Calculated properties

formula	system	method	remark	result
a free-standing (210) film of 16 cation layers cut from rock salt (Fm-3m) MgO	bare	r2SCAN+rVV10	not checked against measurements	effective coordination number (ECoN) of cation layer 1, counted from the surface (average of the two surfaces) 3.9; effective coordination number (ECoN) of cation layer 2, counted from the surface (average of the two surfaces) 4.9; effective coordination number (ECoN) of cation layer 3, counted from the surface (average of the two surfaces) 5.8; effective coordination number (ECoN) of cation layer 4, counted from the surface (average of the two surfaces) 6.0; effective coordination number (ECoN) of cation layer 5, counted from the surface (average of the two surfaces) 6.0; effective coordination number (ECoN) of cation layer 6, counted from the surface (average of the two surfaces) 6.0
CH$_{2}$OH(ads) on Al-terminated CuAl$_{2}$(001), θ phase	-	optB88-vdW//rev-vdW-DF2	the same calculation in rev-vdW-DF2 missed its lab check	formation energy relative to CH$_{4}$(g), H$_{2}$O(g) and H$_{2}$(g) 0.68 eV